Computed values

HSE06 on r2SCAN+rVV10 geometries predicts that the 180° domain wall on (010) in polar orthorhombic (Pca21) HfO2 (with the tetragonal pattern reversed and the polar layers in register, which is locally Pbca) (remark: not checked against measurements) has a wall energy of -20.8 mJ/m².
PBEsol on HSE06 geometries predicts that the complex formed by a Ga atom occupying a Zr lattice site and a Ta atom occupying a Zr lattice site in monoclinic zirconium oxide (P21/c, No. 14) (charge +1, spin 1/2, about C1 symmetry, nucleus: Ga with 6 O at 1.91 to 2.15 Å, part of the defect, 2.15 Å from the atom with the most spin) (remark: a lower, rearranged state exists) has a quadrupole coupling eQVzz/h of ⁶⁹Ga of 17.9 MHz and a net spin on the atom (in its Voronoi cell) of -0.007 electrons.
DD-RSH-CAM gives W on Ga's site in GaAlSb2 (P-4m2) (an ordered alloy) an emission width at 300 K (hole capture at charge 0) of 0.21 eV.
r2SCAN+rVV10 predicts that the reaction H(g) + Cl* → HCl(g) (abstraction by a radical) at a surface C atom on otherwise H-terminated diamond (110) surface (with an H-terminated C neighbour, 1.07 nm² supercell) (remark: this method missed its lab check on barriers; no saddle was found) has an activation barrier (from the start of the path) of 0.00 eV and an overall barrier (largest rise from any state to a later one, desorption included) of 0.21 eV.